DFT results

[SCAN+rVV10] CaPtGe (space group Imm2) (remark: doubtful: it includes the strain energy of another functional's geometry): enthalpy of formation = -1.1 eV/atom
[r2SCAN+rVV10+SOC] Pb2CdSnS4 (space group Pmm2), neutral Sn-on-Pb antisite (site 2 of 2), 32-atom cell, from the pure elements: formation enthalpy = 0.3 eV
[LDA] cubic WCrMn4 (space group F-43m, no. 216), nickel incorporated on the chromium sublattice, 1 of 4 replaced: DOS within ~0.4 eV of EF = 1.282 states/eV per atom
[r2SCAN+D3(BJ)] trigonal RhTeBr (space group P3m1, no. 156), sheet, 1 layer thick (remark: doubtful): ionisation energy = 5.6 eV
[HSE06] PtAu7 (space group Fm-3m), neutral Au interstitial, 32-atom cell, Pt-rich (remark: doubtful: it includes the strain energy of another functional's geometry): formation enthalpy = 4.2 eV
[mTASK] HfZr2S3Se3, neutral vacant sulfur site (next to 1 Hf and 2 Zr) in a sheet, supercell size: 27 atoms (remark: doubtful): electron affinity (EA) = 4.3 eV
[PET-OMat-S (machine-learned potential)] Pt7SbS8 (space group P1), far pair: pair interaction energy E_int (negative values indicate attraction) = 0.669 eV
[PBEsol] TiIr3 (space group P63/mmc), (10-11) surface, 9.6 Å film: computed energy gap = 0.0 eV
[r2SCAN] Y4SbAsSe2 (space group P2/m): lattice parameter a = 7.194 Å, b-axis length = 4.169 Å, cell length c = 7.259 Å
[HSE06+D3] monoclinic InSbSTe2 (space group Pm, no. 6), sheet, 1 layer thick: computed energy gap = 1.0 eV
[r2SCAN] tetragonal ScHfRhZn (space group P4mm, no. 99), (110) surface plane, slab thickness = 4.6 Å: DOS within ~0.2 eV of EF = 0.934 states/eV per atom
[r2SCAN] monoclinic Pt4In (space group C2/c, no. 15), zinc incorporated on the indium sublattice, 1 of 6 replaced: substitution energy = 0.4 eV
[HSE06] orthorhombic Ti4GaC2 (space group Cmcm, no. 63), neutral vacant titanium site (14-fold site), supercell size: 42 atoms: DOS within ~0.4 eV of EF = 0.378 states/eV per atom
[r2SCAN+SOC] rhombohedral Sr4S3 (space group R-3m, no. 166), (10-11) surface plane, slab thickness = 10.9 Å: work function Φ = 3.4 eV
[r2SCAN] orthorhombic BaIn (space group Cmcm, no. 63), (001) surface plane, slab thickness = 5.5 Å: computed energy gap = 0.0 eV
[r2SCAN] delta′-SrSiO3, gallium incorporated on the silicon sublattice (site 1 of 2), 1 of 8 replaced: net spin magnetic moment per cell = 1 Bohr magnetons, max. atomic spin moment ms = 0.545 Bohr magnetons